Computed values

formula  space group  case  functional  remark  substitution energy [eV]
PdTeI  #131  S substituting for Te, on 1 of 8 sublattice sites  HSE06  doubtful: the cells may differ in a second way, such as a distortion that only some of them made, so their differences needn't come from the stated change  0.34
Sc2Pt4AlSi3  #115  Sb substituting for Si (8-fold site), on 1 of 12 sublattice sites  r2SCAN  -  1.05
MoSi2-type Ti2Pd  #139  Be substituting for Pd, on 1 of 9 sublattice sites  r2SCAN  -  1.52
cinnabar HgTe  -  Na substituting for Hg, on 1 of 12 sublattice sites  PBEsol  -  -0.62
Mg4STe3  Pmm2  As substituting for S, 1 in 4  MACE-MPA-0 (machine-learned potential)  -  1.87
In5Ga3P6Sb2  Fmm2  Sn substituting for In (next to 4 P), 1 in 10  r2SCAN  doubtful  1.23
Pd6Ge2As  #157  Pb substituting for Ge, on 1 of 12 sublattice sites  r2SCAN-L  doubtful: it includes the strain energy of another functional's geometry  0.72
Ba3Ru2BiO9  #164  B substituting for O (next to 1 Ru), on 1 of 18 sublattice sites  PBEsol  -  5.29
Cr3Si-type Mo3Al  -  Li substituting for Mo, on 1 of 24 sublattice sites  optB88-vdW  doubtful: it includes the strain energy of another functional's geometry  1.78
PdTe2  P-3m1  B substituting for Te, 1 in 18  HSE06  -  2.92
ScHfZr2  #62  Ti substituting for Zr (site 2 of 2), on 1 of 16 sublattice sites  HSE06  -  0.28
Ga4AlN2P3  R3m  Pb substituting for Ga (site 3 of 4), 1 in 12  r2SCAN+SOC  doubtful: it includes the strain energy of another functional's geometry  1.22
SiGe  #5  Sn substituting for Ge (site 2 of 3), on 1 of 15 sublattice sites  vdW-DF-cx  doubtful: it includes the strain energy of another functional's geometry  0.30
Hf3Zr3RhSb2  #157  Ta substituting for Hf, on 1 of 9 sublattice sites  r2SCAN  -  0.69
TaWN  #129  Zr substituting for Ta, on 1 of 8 sublattice sites  r2SCAN  -  -1.28
Pd3AuBi2Sb6  R-3  Pb substituting for Bi, 1 in 8  r2SCAN+SOC  doubtful: it includes the strain energy of another functional's geometry  -0.01